Simulation summary

a Ga dangling bond (backed by two As and one O) near the interface of Al2O3 on cation-terminated In0.5Ga0.5As(001), 0.5 Å into the In0.5Ga0.5As from interface 1, the upper cation-terminated (001) face of In0.5Ga0.5As against Al2O3, total charge +1, reaction: Ga-H + H in a bond of the channel → bare Ga + H2; DFT-HSE06 (remark: one path at one site in one model; the bonds that change differ from those named; the reactants have a lower arrangement; not checked against measurements); energy of the initial state relative to the neutral dangling bond alone, H2 in the gas and a hole at the valence edge of In0.5Ga0.5As -0.49 eV